Calculated properties

rev-vdW-DF2 gives atomic fluorine occupying a subsurface interstice of aluminum/cobalt-terminated CoAl(110) (3 F* per cell, areal density 4.4 nm⁻², weakest-binding one moved to its minimum-energy site in the first 2.15 Å under the surface, other F* staying adsorbed) a F vib. freq. (fixed host, min. of 3 modes) of 291 cm-1, a frequency ν of the second stiffest of the three localized F modes with the host held fixed of 360 cm-1 and a wavenumber ν̃ of the highest of three localised fluorine vibrations in a static lattice of 450 cm-1.